the aqueous equilibrium [Zn(C2H4NO2)2(H2O)2] + C2H4NO2⁻ ⇌ [Zn(C2H4NO2)3]⁻ + 2 H2O (ligand, in any protonation state: glycinate) was studied in PBE0-D3(BJ)/SMD//B3LYP-D4 with no outer waters (remark: the same calculation in ωB97M-V/SMD missed its lab check; the method's mean absolute error on like measurements is 10.0 log units), where its common logarithm of the equilibrium binding constant at 25 °C equals 8.8. As1 B1 (space group F-43m, No. 216) (strained along the (111) plane normal, no lateral cell relaxation) was studied in HSE06 on r²SCAN geometries (remark: on a coarse k-mesh that may miss the band edges), where its Eg at the highest stress reached with r2SCAN equals 1.12 eV. Within r²SCAN, an In atom (bonded to 6 O; 3.97 Å from the defect) at an O vacancy (charge +2; the missing O was bonded to 2 Ga and 2 Zn; nearest metals Ga at 2.1 Å, Zn at 2.2 Å, Zn at 2.5 Å, Ga at 2.6 Å and Ga at 3.4 Å) in amorphous In-Ga-Zn oxide (In:Ga:Zn = 1:2:1) (remark: not checked against measurements; a learned potential made the glass; without the cell's charged background, about 0.2 eV higher per unit of positive charge; with the core hole its sign may differ) is found to have an In 1s BE shift (initial state only) vs. mean In BE of the defect-free film of -0.11 eV and an initial-state chemical shift of the In 1s XPS binding energy from the same atom's defect-free value of 0.17 eV. Within transition-state theory on HSE06-D3(BJ)//r²SCAN+rVV10, the etch step (*NH)Si(CH3)3 + HCl(g) → *NH2 + SiCl(CH3)3(g) (HCl breaking the last Si-N back bond) on α-cristobalite SiO2(101) with 4.9 single silanols per nm² (1.63 nm² cell) (remark: r2SCAN+rVV10 missed its lab check on barriers; a higher saddle may lie on the way; the saddle covers only a later part of the step) is found to have a log10 of the reaction rate per free site in s⁻¹ from the gas phase at 1 Torr and 250 °C of -1.9, a log10 of the reaction rate per free site in s⁻¹ from the gas phase at 1 Torr and 600 °C of -0.5, a log10 k (k in s⁻¹, reaction from the adsorbed state, 25 °C) of -7.0, a log10 k (k in s⁻¹, reaction from the adsorbed state, 250 °C) of 1.4 and a log10 k (k in s⁻¹, reaction from the adsorbed state, 600 °C) of 6.0. Within HSE06 on r²SCAN geometries, an H atom (neighbours Zn at 1.76 Å (which has 3 O), Ga at 1.80 Å (3 O); nearest O at 2.64 and 2.67 Å) at an O vacancy holding one H (charge 0; as H on metal; the missing O was bonded to 2 Ga and 1 Zn; nearest metals Ga at 1.8 Å, Zn at 2.0 Å, Ga at 2.4 Å, Ga at 2.6 Å and Zn at 3.2 Å) in amorphous Ga-Zn oxide (Ga:Zn = 2:1) (remark: not checked against measurements; a learned potential made the glass; it may ionize in a larger cell; this form is never the stable one in HSE06) is found to have a ¹H isotropic hyperfine coupling constant of 93 MHz, a smallest-magnitude principal value of the ¹H hyperfine tensor of 88.0 MHz, a ¹H HFCC (intermediate-magnitude principal component) of 88.0 MHz and a principal value of A(¹H) with the largest magnitude of 105 MHz. Within LAK on r²SCAN geometries, a Ga atom (neighbours O at 1.80, 1.83, 1.88 and 1.89 Å; nearest metal Ga at 3.07 Å; 4.41 Å from the defect) at an O vacancy with one H 2.3 Å away (charge 0; as H on metal; the missing O was bonded to 3 Ga; the metals nearest to the vacant site are Ga at 1.6 Å, Ga at 1.7 Å, Ga at 1.9 Å, Zn at 3.2 Å and Ga at 3.3 Å) in gallium zinc oxide (amorphous, 5 Ga per 1 Zn) (remark: a learned potential made the glass; this form is never the stable one in HSE06) is found to have a s-like net spin within the atom's PAW radius of 0.010 electrons, a p-projected spin density integrated over the atomic PAW sphere of 0.011 electrons and a local d spin magnetization in the PAW sphere of 0.002 electrons. The copper–barium complex (Cu_i–Ba_Hf) in monoclinic HfO2 (most stable geometry for each charge state) was studied in HSE (remark: the supercell may bias an open shell's anisotropy; it may have changed its form; not checked against measurements), where its (0/-1) charge transition level above the VBM at -2% biaxial strain in the (001) plane equals 2.958 eV. hydrolysis of the Al–N bond in the AlN cluster model Al(OH)2(H2O)-NHAl(OH)2(H2O) by H2O in aqueous solution (hydrolyzed in pure water, 3 more waters included explicitly) was studied in ωB97M-V/SMD//B3LYP-D4 (remark: this method missed its lab check; the metal has fewer neighbors than in many solids, so may react far more easily than its film; the metal may hold too few waters; ωB97M-V's barriers on metals are below measured ones; forms with a further bridge, which can be much lower, were left out), where its log10 of the reaction rate per bond in 1/s from the Eyring equation for pure water at 25 °C equals 2.9.